Cs3Sr2CaBr9 (P-3m1)
functional: r2SCAN+rVV10 shifted to the HSE06 gap
refractive index extrapolated to infinite wavelength: 1.70
high-frequency dielectric constant: 2.87
n at 589 nm: 1.72
long-wavelength Δn: 0.000
birefringence at 589 nm: 0.000
Abbe no.: 35

monoclinic Tb2O3
functional: r2SCAN shifted to the HSE06 gap
refractive index extrapolated to infinite wavelength: 1.97
high-frequency dielectric constant: 3.88
n at 589 nm: 2.00
long-wavelength Δn: 0.041
birefringence at 589 nm: 0.044
Abbe no.: 46
expt.: Tb2O3 (Ia-3): refractive index = 1.964 (at 589 nm); Tb2O3 (cubic C-type, Ia-3): electronic permittivity = 4.5

Cs2SrI2Cl2 (I4/mmm)
functional: r2SCAN shifted to the HSE06 gap with spin–orbit coupling
refractive index extrapolated to infinite wavelength: 1.72
high-frequency dielectric constant: 2.95
n at 589 nm: 1.75
long-wavelength Δn: 0.029
birefringence at 589 nm: 0.033
Abbe no.: 30

K2PbTeO6 (R3)
functional: r2SCAN shifted to the HSE06 gap
refractive index extrapolated to infinite wavelength: 1.85
high-frequency dielectric constant: 3.41
n at 589 nm: 1.90
long-wavelength Δn: 0.090
birefringence at 589 nm: 0.108
Abbe no.: 20

RbMgAlCl6 (P-31c)
functional: r2SCAN+rVV10 shifted to the HSE06 gap
refractive index extrapolated to infinite wavelength: 1.63
high-frequency dielectric constant: 2.67
n at 589 nm: 1.65
long-wavelength Δn: 0.004
birefringence at 589 nm: 0.004
Abbe no.: 52

SbClF3 (Pm)
functional: r2SCAN+rVV10 shifted to the HSE06 gap
refractive index extrapolated to infinite wavelength: 1.69
high-frequency dielectric constant: 2.84
n at 589 nm: 1.72
long-wavelength Δn: 0.170
birefringence at 589 nm: 0.191
Abbe no.: 30

C7H4IN (P2_1/c)
functional: r2SCAN+rVV10 shifted to the HSE06 gap
refractive index extrapolated to infinite wavelength: 1.89
high-frequency dielectric constant: 3.56
n at 589 nm: 1.95
long-wavelength Δn: 0.261
birefringence at 589 nm: 0.296
Abbe no.: 18

sternbergite (AgFe2S3)
functional: r2SCAN shifted to the HSE06 gap
refractive index extrapolated to infinite wavelength: 2.78
high-frequency dielectric constant: 7.75
n at 589 nm: 3.26
long-wavelength Δn: 0.238
birefringence at 589 nm: 0.381
optical absorption edge at 1 μm⁻¹ (direct transitions only): 2.36 eV

C10H18 (P21/c)
functional: r2SCAN+rVV10 shifted to the HSE06 gap
refractive index extrapolated to infinite wavelength: 1.62
high-frequency dielectric constant: 2.61
n at 589 nm: 1.64
long-wavelength Δn: 0.087
birefringence at 589 nm: 0.100
Abbe no.: 45

C8H10Br2Cl4N6O2Pd (P-1)
functional: r2SCAN+rVV10 shifted to the HSE06 gap
refractive index extrapolated to infinite wavelength: 1.81
high-frequency dielectric constant: 3.27
n at 589 nm: 1.86
long-wavelength Δn: 0.337
birefringence at 589 nm: 0.372
Abbe no.: 21

garnet-type Sr3In2Ge3O12
functional: r2SCAN shifted to the HSE06 gap
refractive index extrapolated to infinite wavelength: 1.82
high-frequency dielectric constant: 3.31
n at 589 nm: 1.85
Abbe no.: 42
optical absorption edge at 1 μm⁻¹ (direct transitions only): 4.57 eV
theoretical blueshift of the absorption onset from the bandgap: 0.12 eV
expt.: refractive index = 1.859 (at 589 nm)

Li2LaNpO2Te2 (P4mm)
functional: r2SCAN shifted to the HSE06 gap
refractive index extrapolated to infinite wavelength: 2.39
high-frequency dielectric constant: 5.70
n at 589 nm: 2.55
long-wavelength Δn: 0.034
birefringence at 589 nm: 0.002
optical absorption edge at 1 μm⁻¹ (direct transitions only): 2.44 eV

VP2S6 (P1)
functional: r2SCAN+rVV10 shifted to the HSE06 gap
refractive index extrapolated to infinite wavelength: 2.98
high-frequency dielectric constant: 8.88
n at 589 nm: 2.68
long-wavelength Δn: 0.414
birefringence at 589 nm: 0.470
optical absorption edge at 1 μm⁻¹ (direct transitions only): 1.33 eV

RbBiS2 (R-3m)
functional: r2SCAN shifted to the HSE06 gap with spin–orbit coupling
refractive index extrapolated to infinite wavelength: 2.83
high-frequency dielectric constant: 7.98
n at 589 nm: 3.54
long-wavelength Δn: 0.298
birefringence at 589 nm: 0.688
optical absorption edge at 1 μm⁻¹ (direct transitions only): 1.97 eV

C8H8S4 (P21/c)
functional: r2SCAN+rVV10 shifted to the HSE06 gap
refractive index extrapolated to infinite wavelength: 2.04
high-frequency dielectric constant: 4.15
n at 589 nm: 2.20
long-wavelength Δn: 0.303
birefringence at 589 nm: 0.430
optical absorption edge at 1 μm⁻¹ (direct transitions only): 2.65 eV

SrPdO3 (C222_1)
functional: r2SCAN shifted to the HSE06 gap
refractive index extrapolated to infinite wavelength: 2.59
high-frequency dielectric constant: 6.72
n at 589 nm: 2.86
long-wavelength Δn: 0.219
birefringence at 589 nm: 0.295
optical absorption edge at 1 μm⁻¹ (direct transitions only): 2.67 eV